Computed values

Crystal; Case; Theory; Wiberg bond order from Ba to the ligand's carboxyl O; Wiberg bond order from Ba to the ligand's alcohol OH; Lowest Wiberg bond order from Ba to water; Highest Wiberg bond order from Ba to water
[Ba(C4H4O6)(H2O)6] dissolved in water; "distorted tricapped trigonal prismatic, singlet, ligand bound by 2 alcohol OH and 1 carboxyl O, protonated at coordinated alcohol O ×2; ligand, in any protonation state: L-tartrate"; ωB97M-V/SMD//B3LYP-D4 with no outer waters; 0.05; 0.03; 0.03; 0.04